## (101)-oriented PdGd$_{2}$BaO$_{5}$ surface (space group #127), film thickness 8.7 Å
HSE03 results
maximum spin magnetic moment on a single atom: 6.846 Bohr magnetons

## Ca2MgTe2S (space group Immm)
GGA-PBEsol results
formation energy from the elements: -1.50 eV per atom

## Ga$_{3}$Pd$_{2}$RhMg$_{3}$ (space group #189)
r2SCAN meta-GGA results
D(E) averaged from about 0.4 eV below to about 0.4 eV above E$_{F}$: 0.361 states/eV per atom

## InSn (space group P-6m2), Pb substituting for In, 1 in 18
PET-OMAD-S (machine-learned potential) results
substitutional energy: 0.04 eV

## In$_{7}$P$_{2}$Sb$_{5}$ (space group #8), In$_{\mathrm{Sb}}^{×}$ center (site 4 of 5), calculated in a cell of 42 atoms
vdW-DF-cx results
remark: doubtful
net μ$_{spin}$ per cell: 0.411 Bohr magnetons
maximum spin magnetic moment on a single atom: 0.093 Bohr magnetons

## Zr2NiZn3 (space group P63/mmc), (10-10) surface, 4.4 Å film
r2SCAN meta-GGA results
nearest-neighbor distance averaged over all atoms: 2.633 Å
geometric slab thickness excluding atomic radii: 2.955 Å
minimum atomic pair distance r$_{min}$: 2.541 Å

## CoRhMoTa (space group #69)
DFT-LDA results
D(E) averaged from about 0.4 eV below to about 0.4 eV above E$_{F}$: 0.879 states/eV per atom

## ReZrSe$_{4}$, Bi$_{\mathrm{Re}}$ center in a sheet, 1/6 substitution
r2SCAN+D3(BJ)-ATM results
substitutional energy: 0.09 eV

## wolfram (space group #223), Y$_{\mathrm{W}}$ center (14-fold site), 1/32 substitution
r2SCAN meta-GGA results
unit-cell parameter a: 5.078 Å
average distance from the dopant site to its 14 nearest neighbors: 2.995 Å
ΔV/V (per-atom volumes): 1.518 %

## FeCo4 (space group I4/m), (110) surface, 8.8 Å film
GGA-PBEsol results
work function: 4.62 eV

## TiMnPtAl (space group F-43m), Sc substituting for Ti, 1 in 8
r2SCAN+rVV10 results
remark: doubtful: the moment doesn't fit the electron count, so bands are partly filled on this k-mesh
net μ$_{spin}$ per cell: 20.56 Bohr magnetons
maximum spin magnetic moment on a single atom: 3.305 Bohr magnetons

## (110)-oriented CuAu$_{2}$Ta surface (space group #99), film thickness 10.1 Å
GGA-PBEsol results
work function: 4.72 eV

## (100)-oriented ordered PbS$_{0.2}$Se$_{0.4}$Te$_{0.4}$ surface (space group #71), film thickness 8.8 Å
GGA-PBEsol results
ionization potential: 4.45 eV

## ordered Na$_{2}$Al$_{0.5}$Ga$_{0.5}$F$_{5}$ (space group #12)
HSE06 hybrid DFT results
formation energy from the elements: -3.12 eV per atom

## ordered BiSbS$_{1.5}$Te$_{1.5}$ (space group #10)
TASK results
CBM effective mass: 0.32 m₀

## ordered CdS$_{0.125}$Se$_{0.375}$Te$_{0.5}$ (space group #156), As$_{\mathrm{Se}}$ center (site 2 of 3), 1/9 substitution
GGA-PBEsol results
substitutional energy: 1.76 eV